When a silver substitutional on silicon (Ag_Si) in 4H-carborundum (4H polytype, charge -1, spin 1, on the hexagonal site of Si, about C3v symmetry, nucleus: C with 3 Si at 1.80 to 1.81 Å and 1 Ag at 2.13 Å, 3.53 Å from the atom with the most spin) is calculated with PBEsol on HSE06 geometries, the ¹³C Fermi contact term a is -2.29 MHz, the ¹³C anisotropic hyperfine parameter b (A∥ = a + 2b) is -0.66 MHz and the local spin population from Voronoi analysis is 0.030 electrons.
We ran PBEsol on HSE06 geometries on Al on C's site next to a vacancy of C in C in Fd-3m (charge -1, spin 1, about D3d symmetry, nucleus: C with 4 C at 1.51 to 1.55 Å, 1.51 Å from the atom with the most spin, mean of 12 alike) and found that its ¹³C Fermi contact term a is -1.85 MHz, its ¹³C anisotropic hyperfine parameter b (A∥ = a + 2b) is 0.84 MHz and its local spin population from Voronoi analysis is 0.010 electrons.